Computed values

monoclinic ZrO2, Ta_{Zr}-La_{Zr}, charge -1, spin 1/2, about C1 symmetry, nucleus: Zr with 7 O at 2.05 to 2.27 Å, 3.41 Å from the atom with the most spin
functional: hybrid DFT (HSE06)
remark: not checked against measurements
quadrupole coupling eQVzz/h of ⁹¹Zr: -23.6 MHz
field-gradient asymmetry η: 0.15